DFT results

According to DFT (LDA), the (100) surface of AgHg2AlS4 in I-42m (14.4 Å film) has a CBM depth below vacuum of 5.41 eV.

According to DFT-PBEsol, the (11-20) facet of ZnBaSi in P6₃/mmc (4.3 Å film) has a CBM depth below vacuum of 2.43 eV.

According to DFT-PBEsol, the (11-20) surface of NaInSe2 in R-3m (4.0 Å film) has a CBM depth below vacuum of 3.39 eV.

At the DFT (LDA) level, a 2D sheet of InSiS₃ in P-31m (1 layer) shows a CBM depth below vacuum of 4.48 eV.

At the HSE06@PBE level, a 2D sheet of BiSbSe₂Te in R3m (1 layer) shows a CBM depth below vacuum of 4.51 eV.

At the hybrid DFT (HSE06) level, the (101) facet of OsK₂O₂Cl₄ in I4/mmm (5.4 Å film) shows a CBM depth below vacuum of 3.83 eV.

At the r2SCAN+rVV10 level, the (11-20) facet of BiCoRbCl₆ in P312 (10.0 Å film) shows a CBM depth below vacuum of 4.88 eV.

According to hybrid DFT (HSE06), a 2D sheet of MnAs₂F₁₂ has a CBM depth below vacuum of 5.20 eV.

According to DFT (r2SCAN), the (100) facet of Fr₄OCl₂ in I4/mmm (14.5 Å film) has a CBM depth below vacuum of 1.38 eV.

At the DFT-PBEsol level, a neutral missing H atom (v_H) in a sheet of LiH₂N (48-atom cell) shows a CBM depth below vacuum of 3.93 eV.

According to r2SCAN+D3(BJ), Cl substituting for I (site 2 of 2) in a sheet of Bi2SSeI2 (1 in 12) (remark: doubtful) has a CBM depth below vacuum of 4.45 eV.

At the HISS level, a 2D sheet of GeC in P2/m (1 layer) shows a CBM depth below vacuum of 4.19 eV.

At the DFT (r2SCAN) level, the (100) facet of orthorhombic NaBF₄ (3.4 Å film) shows a CBM depth below vacuum of 0.99 eV.

According to r2SCAN+rVV10, the (110) facet of ZnCuAs in F-43m (4.1 Å film) has a CBM depth below vacuum of 3.53 eV.

According to r2SCAN+D4, the (100) facet of Sr₂Ba₂P₂O in I4/mmm (12.1 Å film) has a CBM depth below vacuum of 2.11 eV.

According to hybrid DFT (HSE06), the (010) facet of Ti₂V₂O₇ in C2/m (8.6 Å film) (remark: doubtful) has a CBM depth below vacuum of 4.47 eV.

According to MGGAC, the (11-20) facet of Sn₂Ge₃C in P3m1 (7.9 Å film) has a CBM depth below vacuum of 4.47 eV.

According to HISS+SOC, a 2D sheet of ZnSr₂O₂I₂ in I4/mmm (3 layers) has a CBM depth below vacuum of 2.83 eV.

At the DFT-PBEsol level, a (110)-oriented film of PbSbO₂I (about 11 Å thick (on the ordered crystal's own axes)) shows a CBM depth below vacuum of 3.56 eV.

According to r2SCAN+rVV10, the (010) surface of Bi2InS4Cl in C2/m (9.7 Å film) has a CBM depth below vacuum of 4.19 eV.

According to DFT (LDA), the (11-20) facet of ordered Cd₀.₂₅Zn₀.₇₅S₀.₅Te₀.₅ in P3m1 (6.2 Å film) has a CBM depth below vacuum of 4.07 eV.

At the hybrid DFT (HSE06) level, the (11-20) facet of ordered Hg₀.₅Zn₀.₅S₀.₅Se₀.₅ in R3m (8.1 Å film) shows a CBM depth below vacuum of 4.13 eV.

At the BEEF-vdW level, the (100) surface of Cs2HgClBr3 in Immm (5.4 Å film) shows a CBM depth below vacuum of 3.88 eV.

At the DFT (r2SCAN) level, a (001)-oriented film of NiAgO₂ (about 7 Å thick (on the ordered crystal's own axes), with Na for the outermost Ag) (remark: doubtful) shows a CBM depth below vacuum of 4.15 eV.

At the DFT (LDA) level, a 2D sheet of ordered GeS₀.₂₅Se₀.₇₅ shows a CBM depth below vacuum of 3.62 eV.

According to TASK, the (100) facet of Al₃PAs₂ in I-4m2 (6.0 Å film) has a CBM depth below vacuum of 4.84 eV.

According to hybrid DFT (HSE06), the (010) surface of LiLa2O3H in Immm (3.7 Å film) has a CBM depth below vacuum of 0.98 eV.

According to hybrid DFT (HSE06), a (10-10) film of BaO (about 8 Å thick) has a CBM depth below vacuum of 0.85 eV.

According to HISS, the (010) surface of CsK2Br3 in Immm (10.3 Å film) has a CBM depth below vacuum of 1.16 eV.

At the HISS+SOC level, the (100) facet of SnAg₂S₂Se in Cmc2₁ (18.3 Å film) shows a CBM depth below vacuum of 4.25 eV.

According to DFT (r2SCAN), the (010) facet of SnCa₂Se₄ in Pbam (11.7 Å film) has a CBM depth below vacuum of 4.50 eV.

According to DFT-PBEsol, the (010) facet of SnCsF₃ in Pnma (4.5 Å film) has a CBM depth below vacuum of 1.19 eV.